Calculated properties

When an In atom (bonded to 6 O; to 5 O without the defect; 3.83 Å from the defect) at interstitial H (charge -1; as H on metal; nearest metals Ga at 1.6 Å, Zn at 2.0 Å, Ga at 2.8 Å, In at 3.0 Å and Ga at 3.3 Å) in amorphous InGaZnO4 is calculated with r²SCAN (remark: not checked against measurements; a learned potential made the glass; usually not the lowest form at this charge; includes a lasting rearrangement of the glass; without the cell's charged background, about 0.2 eV higher per unit of positive charge; with the core hole its sign may differ), the initial-state In 1s core-level binding energy shift relative to the In average in the defect-free film is 0.46 eV and the initial-state indium 1s core-electron binding energy minus that of the same atom without the defect is 0.07 eV.